{"formula": "CoCl2* dissociation into CoCl* and Cl* on Si-terminated CoSi2(111) with 6.3 preadsorbed I atoms per nm²", "case": "in-plane cell area 1.12 nm²", "xc": "rev-vdW-DF2", "remark": "the layer has a lower arrangement that the search missed; the saddle has no imaginary mode on a rigid slab; counts from the reactant's rearranged layer; the top may be too high, as its layer is in a higher form than the reactant's", "breaking Co-Cl bond distance at the TS [angstrom]": 3.03, "net charge on the adsorbate at the saddle point (Bader partitioning) [e]": -0.97, "E_ZPE(TS) − E_ZPE(IS) [eV]": -0.02}